Computed values

- ZrSe$_{2}$Br$_{2}$ (C2/m, monoclinic): r²SCAN+rVV10 shifted to the HSE06 gap index of refraction at 589 nm for light polarized 44° from the c-axis 2.56, RI at 589 nm (along b) 2.72, 589 nm refractive index along an indicatrix axis inclined at 22° to a 2.82
- OsK$_{3}$H$_{7}$ (Fmm2, orthorhombic): r²SCAN shifted to the HSE06 gap refractive index along the a axis at 589 nm 1.81, RI at 589 nm (along b) 1.85, n (E ∥ c, λ = 589 nm) 1.81
- Cs3AmF7 (Cm): r²SCAN shifted to the HSE06 gap n(589 nm) for E ⊥ bc 1.50, n (E ∥ c, λ = 589 nm) 1.51, RI at 589 nm (along b) 1.52
- TiGeSe$_{3}$ (Pnma, orthorhombic): r²SCAN+rVV10 shifted to the HSE06 gap refractive index along the a axis at 589 nm 3.88, RI at 589 nm (along b) 3.26, n (E ∥ c, λ = 589 nm) 3.54
- ScTmO$_{2}$Se (P2$_{1}$/m, monoclinic): r²SCAN shifted to the HSE06 gap n (λ = 589 nm, E nearly ⊥ bc) 2.31, RI at 589 nm (along b) 2.35, index of refraction at 589 nm for light polarized 3° from the c-axis 2.49
- UNa$_{3}$S$_{4}$ (P2/c, monoclinic): r²SCAN shifted to the HSE06 gap refractive index along the a axis at 589 nm 2.24, RI at 589 nm (along b) 2.37, index of refraction at 589 nm for light polarized perpendicular to the ab-plane 2.42
- WCo$_{2}$Sr$_{3}$O$_{9}$ (C2/m, monoclinic): r²SCAN+U shifted to the HSE06 gap n (E ∥ c, λ = 589 nm) 2.41, RI at 589 nm (along b) 2.45, n(589 nm) for E ⊥ bc 2.48
- Ba$_{3}$As$_{2}$S$_{8}$ (P2$_{1}$/c, monoclinic): r²SCAN+rVV10 shifted to the HSE06 gap 589 nm refractive index along an indicatrix axis inclined at 29° to a 2.36, RI at 589 nm (along b) 2.43, index of refraction at 589 nm for light polarized 29° from the c-axis 2.44